## 4H-silicon carbide, boron substituting for silicon (B_Si), 4H polytype, charge 0, spin 1/2, on the hexagonal site of Si, about Cs symmetry, nucleus: Si with 4 C at 1.86 to 1.89 Å, 1.86 Å from the atom with the most spin
HSE06 results
remark: the isotropic part lacks core polarization
²⁹Si isotropic hyperfine coupling constant: 25.7 MHz
²⁹Si dipolar hyperfine coupling T (A∥ = a_iso + 2T): 0.59 MHz